Calculated properties

orthorhombic PbHgAg<sub>2</sub>S<sub>2</sub>Se<sub>2</sub> (space group Fmm2); PET-OMat-S (machine-learned potential); E<sub>form</sub> -0.14 eV per atom